GdB2O5H [P21] | HSE | computed band gap 6.8 eV
MnGe2Se4 [P-1] | r²SCAN+rVV10 | bulk modulus 30 GPa